First-principles data

According to r²SCAN+rVV10, Si2CSn in Pmm2 has a DOS near E_F (about ±0.2 eV) of 0.242 states/eV per atom and an average Fermi velocity of 8.788 10⁵ m/s.